Calculated properties

transition-state theory on rev-vdW-DF2//r2SCAN+rVV10 predicts that bis(ethylcyclopentadienyl)ruthenium adsorbed on a full inhibitor layer of aniline (bound by aniline + OH* → C6H6N* + H2O; 2.3 per nm²) on hydroxylated (-111) surface of monoclinic ZrO2, with 4.5 bridging OH groups per nm² (cell footprint 1.33 nm²) (remark: not checked against measurements; with estimated vibrations) has an activation energy for molecular desorption from the Arrhenius equation at 250 °C of 0.75 eV, a log10 of the rate coefficient for molecular desorption in s⁻¹ at 150 °C of 9.3, a log10 of the rate coefficient for molecular desorption in s⁻¹ at 250 °C of 11.0 and a log10 of the rate coefficient for molecular desorption in s⁻¹ at 350 °C of 12.1.